{"formula": "C21H14N2O", "sg": "P21, no. 4", "xc": "r²SCAN+rVV10", "calculated least direct gap [eV]": 2.58}
{"formula": "wurtzite-derived Mg2SbN3", "case": "121Sb Mössbauer spectroscopy", "xc": "r²SCAN", "isomer shift against InSb (Sb) [mm/s]": 4.60, "quadrupole coupling (Sb) [mm/s]": 7.04, "field gradient Vzz (Sb) [×10²¹ V/m²]": -16.1, "field gradient's asymmetry (Sb)": 0.75}
{"formula": "CaAu2(SO4)4", "sg": "C2/m, no. 12", "xc": "r²SCAN shifted to the HSE06 gap", "refractive index at 589 nm (at 21° from a)": 1.69, "refractive index at 589 nm (at 42° from c)": 1.95, "refractive index at 589 nm (along b)": 2.02}
{"formula": "WPt6In", "sg": "P4/mmm, no. 123", "xc": "r²SCAN", "unscreened plasma energy of free electrons [eV]": 3.22, "least unscreened plasma energy over polarisations [eV]": 2.59, "sunlight absorbed by an opaque piece [%]": 39, "daylight through a 10 nm film [%]": 10, "width of hyperbolic range [eV]": 0.00, "mean interband ε2 from 800 to 2500 nm": 36}
{"formula": "Ba4Al3Ge5", "sg": "P-6m2, no. 187", "xc": "r²SCAN", "mean Bader charge (Ba) [e]": 1.17, "mean Bader charge (Al) [e]": 1.04, "mean Bader charge (Ge) [e]": -1.56}
{"formula": "Na2MnGe2Se6", "sg": "I4/mcm", "xc": "r²SCAN+rVV10 shifted to the HSE06 gap", "calculated onset above band gap [eV]": 0.16, "onset of direct absorption at 10 per μm [eV]": 2.65, "direct absorption at 589 nm [per μm]": 0.00, "efficiency of an ideal solar cell 0.5 μm thick by direct absorption [%]": 11.9}
{"formula": "K2CaPbBr6", "sg": "P21/c, no. 14", "xc": "r²SCAN+rVV10", "quadrupole coupling size (Ca) [MHz]": 0.399, "highest NQR line (Ca) [MHz]": 0.086, "field gradient Vzz (Pb) [×10²¹ V/m²]": 2.80, "field gradient's asymmetry (Pb)": 0.84}
{"formula": "ScAu3Al", "sg": "C2/m, no. 12", "xc": "r²SCAN", "unscreened plasma energy of free electrons [eV]": 4.49, "least unscreened plasma energy over polarisations [eV]": 2.87, "lowest plasmon [eV]": 11.79, "plasmonic quality −ε1/ε2 at 633 nm": 0.08, "sunlight absorbed by an opaque piece [%]": 40, "daylight through a 10 nm film [%]": 21}
{"formula": "Au4Ga3Sn3", "sg": "P3m1", "xc": "r²SCAN", "colour CIELAB (L*)": 90, "colour CIELAB (a*)": 0.00, "colour CIELAB (b*)": 0.00, "colour CIELAB (C*)": 1}
{"formula": "Fe3Rh2Ir3", "sg": "Pmmm", "xc": "r²SCAN", "site moments (Rh) [μB]": 0.06}
{"formula": "ScV3O9", "sg": "C2/c, no. 15", "xc": "r²SCAN", "elastic constant (C46) [GPa]": 1.6}
{"formula": "Cd2PtO4", "sg": "Pbam, no. 55", "xc": "r²SCAN shifted to the HSE06 gap", "refractive index at 589 nm (along a)": 2.49, "refractive index at 589 nm (along b)": 2.42, "refractive index at 589 nm (along c)": 2.54}